Compound & Symmetry & System & Functional & Remark & log₁₀ c$_{v}$ for 50% H trapping at 100 °C (c$_{v}$ in vacancies per host atom) & log₁₀ c$_{v}$ for 50% H trapping at 400 °C (c$_{v}$ in vacancies per host atom) & log₁₀ c$_{v}$ for 50% H trapping at 800 °C (c$_{v}$ in vacancies per host atom) \\
\hline
hexagonal vanadium disilicide & P6$_{2}$22 & one H atom captured by the Si monovacancy & PBEsol on rescaled r2SCAN geometries & not checked against measurements & -15.0 & -8.6 & -5.7 \\
orthorhombic nickel monosilicide & Pnma & one H atom captured by the Si monovacancy & RPBE on rescaled r2SCAN geometries & not checked against measurements & -15.3 & -8.6 & -5.5 \\
cubic trinickel silicide & Pm-3m & one H atom captured by the Ni monovacancy & RPBE on rescaled r2SCAN geometries & not checked against measurements & -6.5 & -4.1 & -2.9 \\
Mo3Al & Pm-3n & H trapped at a vacancy of Mo & r2SCAN+rVV10 on rescaled r2SCAN geometries & not checked against measurements & -12.4 & -6.9 & -4.4 \\
hexagonal vanadium nitride & P-6m2 & one H atom captured by the V monovacancy & RPBE on rescaled r2SCAN geometries & not checked against measurements & -8.5 & -5.3 & -3.8 \\
TaC & Fm-3m & H trapped at a vacancy of C & r2SCAN & not checked against measurements & -28.8 & -16.0 & -10.2 \\
cubic niobium carbide & Fm-3m & one H atom captured by the Nb monovacancy & RPBE on rescaled r2SCAN geometries & not checked against measurements & -26.2 & -14.8 & -9.5 \\
cubic scandium trialuminide & Pm-3m & one H atom captured by the Al monovacancy & RPBE on rescaled r2SCAN geometries & not checked against measurements & -8.6 & -4.9 & -3.2 \\